Pd3Co3V4 (Pm, #6)
functional: HISS
remark: doubtful: it includes the strain energy of another functional's geometry
V2Co3–V2Pd3 mixing energy (Cmcm endmembers as reference): -399.9 meV atom⁻¹